When iron hopping between interstitial positions in wurtzite gallium mononitride (P6$_3$mc, No. 186) (path: the lowest for long-range travel within one plane, charge +1) is calculated with PBEsol (remark: a rival form or path lies close; the supercell may bias an open shell's anisotropy; not checked against measurements), the biaxial strain sensitivity of the activation energy for migration, (001) plane, tension positive is -33 meV/%, the min. dE_m/dε over orientations (uniaxial stress ∥ [100], tensile ε > 0) is -36 meV/% and the (∂E$_m$/∂ε)_max over orientations, uniaxial stress along [100], tension positive is 29 meV/%.

When Fe migration by the interstitial mechanism in cubic Y2O3 (Ia-3) (path: the lowest for long-range travel, charge +3) is calculated with r²SCAN (remark: the supercell may bias an open shell's anisotropy; not checked against measurements), the minimum ∂E$_m$/∂ε$_{biax}$ over orientations, (001) plane, tensile strain positive is -18 meV/%, the strain derivative of the migration barrier for biaxial strain in the (001) plane (tensile positive), maximum over orientations is 50 meV/%, the min. dE_m/dε over orientations (uniaxial stress ∥ [110], tensile ε > 0) is -53 meV/% and the (∂E$_m$/∂ε)_max over orientations, uniaxial stress along [110], tension positive is 74 meV/%.